Simulation summary

r²SCAN+rVV10 predicts that Hf3PtS6Se2 [No. 12] has a mean electron mass of 0.56 electron masses.